Calculated properties

Calculations on the band of the N-C stretch of CH2 bonded to C and N (mixed with the N-C stretch of CH3 bonded to N; the higher in wavenumber of 2 such; one mode per cell) at the reacting site after the step O-H* + Hf(NEtMe)4 → O-Hf(NEtMe)3* + HNEtMe on α-cristobalite SiO2(101) slab bearing 4.9 single silanols (≡Si-OH) per square nanometer of surface (lateral cell size 1.6 nm²) with rev-vdW-DF2 (remark: not checked against measurements; the product may have lower forms) yield an IR intensity per cell with the field normal to the surface of 18 km/mol.